DFT results

Crystal & Symmetry & Case & Functional & Remark & Isotropic hyperfine constant a of the ¹H nucleus [MHz] & ¹H dipolar hyperfine coupling T (A∥ = a$_{iso}$ + 2T) [MHz] & Voronoi atomic spin population ρ [electrons] \\
\hline
α-aluminum(III) oxide & - & (H$_{i}$ + V$_{O}$) complex, charge 0, spin 1/2, about C1 symmetry, nucleus: H with 2 Al at 1.65 to 1.81 Å, part of the defect, 2.26 Å from the atom with the most spin & r2SCAN on HSE06 geometries & this charge is never the stable one & 55.2 & 21.2 & 0.226 \\
β-Si3N4 & P63/m & vacancy of N next to interstitial H, charge -3, spin 1/2, on the N site with 3 Si at a mean 1.74 Å, about Cs symmetry, nucleus: H with 1 Si at 1.57 Å, part of the defect, 1.57 Å from the atom with the most spin & DD-PBE0 on HSE06 geometries & - & -12.1 & 3.36 & 0.015 \\